Simulation summary

Calculations on LaPd3Zn9 (C2/m) with r²SCAN yield a lightness (L*) of 83, an a* value of 0.00, a yellowness (b*) of 6 and a CIE 1976 a,b chroma of 6.
With r2SCAN+rVV10, we obtain for BaSrMnTe3 (Pnma) a mh* along c of 1.7 m_0, a hole effective mass along the a axis of 2.1 m_0 and an effective mass of holes in the b direction of 3.8 m_0.
With r2SCAN+rVV10, we obtain for Ba₄SbTe₂ (I4₁/amd) a plasma energy of 0.67 eV, a root-mean-square Fermi velocity of 1.89 ×10⁵ m/s, a bulk resistivity × electron mean free path of 215 ×10⁻¹⁶ Ω m², a minimum plasma energy ħω_p of 0.64 eV, a maximum Drude plasma frequency of 0.73 eV and a best-axis ρλ of 185 ×10⁻¹⁶ Ω m².
Calculations on C₂₀H₁₇NO (P1̄) with r2SCAN+rVV10 shifted to the HSE06 gap yield a direct absorption onset at α = 1 μm⁻¹ of 4.09 eV, a calculated absorption threshold measured from the band-gap energy of 0.05 eV, a direct absorption onset at α = 10 μm⁻¹ of 4.27 eV, a coefficient of direct absorption for 589 nm light of 0.00 per μm and a theoretical maximum power conversion efficiency of a 0.5 μm thick solar cell from direct absorption of 0.0 %.
With r²SCAN, we obtain for RhIr₅Al₆ (Cmmm) an EFG tensor eigenvalue Vzz for Rh of -1.40 ×10²¹ V/m² and an asymmetry parameter η of the Rh EFG tensor of 0.31.
Calculations on La₄Rh₂Ga (Cc) with r²SCAN yield an average Bader volume of La of 25.2 Å3, an average Bader volume of Rh of 30.1 Å3 and an average Bader volume of Ga of 29.6 Å3.
Calculations on Pu₂C₃ (plutonium sesquicarbide) (I4̄3d) with r²SCAN yield a σ_abs/V for a small spherical nanoparticle in water at λ = 400–700 nm of 20 μm²/μm³ and a σ_abs/V for a small spherical nanoparticle in water at λ = 700–1350 nm of 6.7 μm²/μm³.
With r2SCAN+rVV10, we obtain for KPt₂Te₃ (R3̄m) an enthalpy of formation of -0.6 eV atom⁻¹.